At the HSE03 level, a nanosheet of MgZnBrCl3 (remark: doubtful: it includes the strain energy of another functional's geometry) shows an enthalpy of mixing from the two-dimensional end members MgZnBr4 and MgZnCl4 of the same structure type of -1.551 meV/atom.
According to DFT (r2SCAN), Sb substituting for Ge (site 1 of 3) in Ge3SiO8 in P2 (1 in 6) has a cell parameter a of 4.359 Å, a unit-cell edge length b of 5.319 Å, a lattice constant c of 4.806 Å, a mean dopant-site bond length (CN = 6) of 2.058 Å and a relative variation of the volume per atom of 5.735 %.
According to PBE+D3(BJ), Li3GaAlInO6 in Cm has an average volume per atom of 9.4 Å³/atom.
According to DFT (PBE), HfTi3N4 in Pm-3m has a N(E) within ~0.4 eV of EF of 0.419 states/eV per atom.
At the revPBE level, the (001) surface of orthorhombic NiGe in Pnma (5.7 Å film) (remark: doubtful: it includes the strain energy of another functional's geometry) shows a surface energy of 1.23 J/m².
According to PET-MAD-S 1.6 (machine-learned potential), In incorporated on the Sn sublattice (In(Sn)) in A15 triniobium tin in Pm-3n (substituted fraction x = 1/8) has a substitution energy of 0.67 eV.
According to MACE-MPA-0 (machine-learned potential), Pb4TeS3 in Pm-3m has a compression modulus of 45 GPa.
According to PBE+D3(BJ), the (10-10) surface of Al2InN3 in P-3m1 (7.9 Å thick) has a work function φ of 4.58 eV.
At the PET-OMat-S (machine-learned potential) level, ZrCuSiAs in P4/nmm shows an average volume per atom of 16.3 Å³/atom.
At the DFT (PBEsol) level, Ga4PAs3 in R3m shows a cell parameter a of 3.963 Å and a lattice constant c of 38.82 Å.
According to HSE06@PBE, a nanosheet of Bi4Se5Te in C2/m (thickness of 2 layers) has a calculated bandgap of 0.89 eV.
At the DFT (PBEsol) level, Al incorporated on the Ge sublattice (Al(Ge)) (next to 3 Ge and 1 Si) in Ge3Si2C in P3m1 (substituted fraction x = 1/12) shows a cell parameter a of 3.680 Å, a lattice constant c of 9.336 Å, a mean dopant-site bond length (CN = 4) of 2.401 Å and a relative variation of the volume per atom of -0.282 %.
According to DFT (r2SCAN), the (010) surface of GaAl2P2As in Imm2 (9.8 Å thick) has a surface energy of 0.94 J/m².
According to PET-MAD-S 1.6 (machine-learned potential), NbW2Si6 in C2/m (remark: without LO-TO splitting) has a highest-frequency Γ mode without LO–TO splitting of 420 cm-1.
At the DFT (r2SCAN) level, Sb incorporated on the Cd sublattice (Sb(Cd)) in cadmium thiogallate in Fd-3m (25% Sb doping) shows a cell parameter a of 10.51 Å, a mean dopant-site bond length (CN = 4) of 2.603 Å and a relative variation of the volume per atom of 2.571 %.
According to DFT (PBEsol), B incorporated on the Ge sublattice (B(Ge)) in Si4GeC3 in P-43m (substituted fraction x = 1/4) (remark: doubtful) has a N(E) within ~0.4 eV of EF of 0.171 states/eV per atom.
At the r²SCAN0+D4 level, the (11-20) surface of Li2FCl in P3m1 (10.7 Å thick) shows a valence band maximum below the vacuum level of 8.90 eV.
According to DFT (PBE), CaZn2Si2 in Imm2 has a cell parameter a of 4.088 Å, a unit-cell edge length b of 4.366 Å, a lattice constant c of 10.34 Å, a mass per unit volume of 4.086 g/cm^3, an average nearest-neighbor distance of 2.606 Å and a shortest interatomic distance of 2.411 Å.
According to DFT-LDA, Sb incorporated on the S sublattice (Sb(S)) (next to 3 Mo) in MoVS4 in P-6m2 (substituted fraction x = 1/16) has a N(E) within ~0.4 eV of EF of 0.522 states/eV per atom, a total spin magnetic moment of the cell of 0.000 μB and a largest atomic spin magnetic moment of 0.000 μB.
According to HSE06@PBE, the (001) surface of Pb2P2S7 in C2 (7.3 Å film) has a valence band maximum below the vacuum level of 6.43 eV.
According to PET-MAD-S 1.6 (machine-learned potential), a neutral Sb interstitial in GaAlSb2 in Cm (36-atom cell, from the pure elements) has a formation energy of 2.89 eV.
At the DFT (PBEsol) level, a neutral vacant I site (Va(I)) in Mg2AsI in P3m1 (-0.75% biaxial epitaxial strain on (0001) (ordered-phase indexing), 36-atom simulation cell) shows a calculated max. energy gap near EF of 1.130 eV and a calculated gap between the highest occupied and lowest unoccupied levels of 0.000 eV.
At the optB88-vdW level, HfTaSi4 in C2/m shows a N(E) within ~0.4 eV of EF of 0.386 states/eV per atom.
According to DFT (PBEsol), InBNSb in P3m1 (biaxially strained by -1.2% in the ordered crystal's own (0001) plane) has a cell parameter a of 3.555 Å and a lattice constant c of 6.139 Å.